Calculated properties

According to mBEEF, tungsten at the germanium position in ilmenite-type magnesium metagermanate (sublattice concentration 1/8) (remark: doubtful: it includes the strain energy of another functional's geometry) has a substitutional energy of 1.83 eV.
At the r2SCAN+D4 level, Sb substituting for Zn (next to 2 S and 2 Se) in Cd2Zn3S2Se3 (Imm2) (1 in 9) shows a total spin moment per cell of 0.960 Bohr magnetons and a largest local spin magnetic moment μ_spin of 0.292 Bohr magnetons.
According to B3LYP, SnGe₂Si₅ (I-42m, #121) has a strong-absorption onset (α = 10 μm⁻¹) of 3.155 eV, a reflectance at 589 nm of 32.36 %, a real part of the complex refractive index at 589 nm of 3.638, an extinction coefficient at 589 nm of 0.032, a real part of the complex refractive index at 193 nm of 1.438 and an extinction coefficient at 193 nm of 3.423.
According to HISS, a neutral ruthenium vacancy in RuPtNi₂Al₂ (P4mm, #99) (supercell of 24 atoms) has a D(E) averaged from about 0.4 eV below to about 0.4 eV above EF of 0.442 states/eV per atom.